First-principles data

* a-WO3 surface (4.1 OH nm⁻²) representing the native oxide of tungsten, reaction OH* + BuPO3H2 → O2P(OH)Bu* + H2O (BuPO3H2 = butylphosphonic acid), 1.46 nm² supercell, gas pressure 10 Pa: transition-state theory on ωB97M-V//r2SCAN+rVV10 (remark: r2SCAN+rVV10 missed its lab check on sticking probabilities; an upper limit; from a constrained structure, not a true saddle; one patch of a glass that a learned potential made; with estimated vibrations) Arrhenius activation energy of the reaction from the adsorbed state (250 °C) 1.05 eV, log10 of the rate constant of the reaction from the adsorbed state in s⁻¹ (250 °C) 1.9, log10 of the reaction probability per collision (250 °C) -3.0
* TaN (space group No. 187), free-standing (0001) nanofilm (thickness 0.72 nm), 5 atomic layers, Ta-terminated on both sides, ordered Cl adlayer of 6.7 atoms/nm² on the top surface, T = 300 K, transport along [11-20]: DFT (r2SCAN) (remark: not checked against measurements; a slightly lower magnetic state may exist; the adsorbed atoms are so close that they probably repel and overlap) ballistic conductance per width 4.63 G₀/nm, ballistic conductance per cross-sectional area 0.498 ×10¹⁵ S/m², ratio to the bulk's ballistic conductance per area 13.9, ratio to the bulk's conductivity (at the same constant relaxation time) 11.1
* H-terminated Si(110) (one H per top-layer Si atom), reaction Si-H* + SiH3Cl → Si-Cl* + SiH4, 1.25 nm² supercell, gas pressure 10 Pa: transition-state theory on optB88-vdW//r2SCAN+rVV10 (remark: not checked against measurements) Arrhenius activation energy of desorption of the gaseous product (250 °C) 0.07 eV, log10 of the rate constant of desorption of the gaseous product in s⁻¹ (250 °C) 12.0
* α-Al2O3 (space group R-3c), C on Al's site next to F on O's site, in its lowest form at each charge: hybrid DFT (HSE06) (remark: not checked against measurements) transition level above valence band (+2/+1) 4.37 eV, pressure coefficient of the transition level's height above the valence band (+2/+1) -19 meV/GPa, pressure coefficient of the transition level's depth below the conduction band (+2/+1) 71 meV/GPa
* W (space group Im-3m), free-standing 0.48 nm thick (100) film, 3 atomic layers, 300 K, current along [011]: PBEsol on rescaled r2SCAN geometries (remark: not checked against measurements; functionals differ widely on its moments) ballistic conductance per width (Fermi level shifted by -0.2 eV) 10.2 G₀/nm, ballistic conductance per width (Fermi level shifted by -0.1 eV) 11.9 G₀/nm, ballistic conductance per width (Fermi level shifted by +0.1 eV) 13.2 G₀/nm, ballistic conductance per width (Fermi level shifted by +0.2 eV) 13.2 G₀/nm
* polar Pca2₁ ZrO2 containing Y on 6.25% of cation sites together with compensating O-site vacancies on 1.56% of O sites, zero pressure, one Zr30Y2O63 SQS: DFT (PBEsol) mean static permittivity (at fixed strain) 26.5, mean optical permittivity 5.42, static permittivity along the long axis a (at fixed strain) 22.4, static permittivity along b (at fixed strain) 28.3, static permittivity along the polar axis c (at fixed strain) 29.0
* Cl_i in a-Ga-Zn-O (Ga:Zn = 5:1), site where it sits as a chloride ion in charge state -1, Cl bonded to two Ga atoms at 2.28 and 2.60 Å, E_F at the CBM, relative to ½Cl2: DFT (r2SCAN) (remark: a learned potential made the glass; not checked against measurements; one site in one model) formation energy (charge -1) -1.08 eV
* gas-phase protolysis IrCp(CO)2 + N2H4 → Ir(NH2NH)(CO)2 + CpH: ωB97M-V//ωB97X-D3(BJ) (remark: this method missed its lab check on activation energies) activation enthalpy at 298 K (from separated reactants, singlet path) 116.1 kJ/mol
* hexagonal WC (space group P-6m2): RPBE (remark: not checked against measurements) squared Drude plasma energy (along a) 9.68 eV², squared Drude plasma energy (along c) 9.35 eV²
* an O vacancy with added N near the interface of amorphous Al2O3 on amorphous InGaZnO4, 1.2 Å into the amorphous Al2O3 from interface 1: TASK (remark: one site in one model; one charge is only metastable; the glass itself may hold the carrier; includes a wider rearrangement of the stack; an unsure charge correction; the same calculation in HSE06 missed its lab check) transition level above valence band of amorphous InGaZnO4 (+4/+3) 0.02 eV
* amorphous InGaZnO4 (cooled at 270 K/ps), H atom (neighbours Ga at 1.56 Å (which has 3 O); nearest O at 2.76 and 2.79 Å) at an O vacancy holding one H (charge 0; as H on metal; the missing O was bonded to 1 In, 1 Ga and 2 Zn; nearest metals Ga at 1.9 Å, Zn at 2.4 Å, Zn at 2.5 Å, In at 2.9 Å and Ga at 3.4 Å): HSE06 on r2SCAN geometries (remark: a learned potential made the glass; this form is never the stable one in HSE06) net s spin on the atom (in its PAW sphere) 0.001 electrons
* amorphous gallium zinc oxide with an atomic Ga:Zn ratio of 1:1, Zn atom (with a share of the trapped electrons; neighbours O at 1.99, 2.02 and 2.02 Å; nearest metal Ga at 2.62 Å; 1.97 Å from the defect) at an O vacancy holding one H (charge -1; as H on metal; the missing O was bonded to 1 Ga and 3 Zn; nearest metals Ga at 1.5 Å, Zn at 1.7 Å, Zn at 1.8 Å, Zn at 2.0 Å and Ga at 3.3 Å): DFT (r2SCAN) (remark: such values missed their lab check; a learned potential made the glass; metals trap two of the electrons, and in HSE06 such forms are almost never as stable as charge +1) quadrupole coupling C_Q of ⁶⁷Zn 20.4 MHz, field-gradient asymmetry η 0.48
* cation-codoped polar orthorhombic HfO2 containing In (12.5% of cation sites) and Ta (12.5% of cation sites), unstressed, one Hf24In4Ta4O64 SQS, uniform polarization inversion, SA-type oxygen displacement across the cation planes, Pbcm structure on the path: HSE06 on r2SCAN+rVV10 geometries (remark: not checked against measurements) switching barrier 182.0 meV per formula unit
* the reaction MoCl4* + SiH3* → MoCl3* + SiH3Cl* on Si-terminated Mo3Si(110): rev-vdW-DF2 Mo-Cl distance in the transition state (breaking bond) 2.79 Å, Cl-Si distance in the transition state (forming bond) 2.32 Å, magnitude of the transition state's imaginary frequency (rigid slab) 64 cm-1, net Bader charge on the adsorbate in the transition state -1.10 e, zero-point correction to the forward barrier 0.02 eV
* a-InGaZnO (In:Ga:Zn = 2:1:1), O atom (bonded to 1 In, 1 Ga and 1 Zn; 3.26 Å from the defect) at interstitial H (charge +1; as a hydroxyl; nearest metals Ga at 2.5 Å, In at 2.7 Å, In at 3.0 Å, In at 3.3 Å and Zn at 3.5 Å): LAK on r2SCAN geometries (remark: such values missed their lab check; a learned potential made the glass) quadrupole coupling C_Q of ¹⁷O 4.33 MHz
* amorphous TiO2 with 4.1 OH per nm², H2 adsorbed on a full inhibitor layer of butanethiol (bound by BuSH + OH* → C4H9S* + H2O; 2.7 per nm²), 1.46 nm² cell: ωB97M-V//r2SCAN+rVV10 (remark: r2SCAN+rVV10 missed its lab check on layers' densities and losses; one patch of a glass that a learned potential made) molecular adsorption energy (negative if bound) -0.11 eV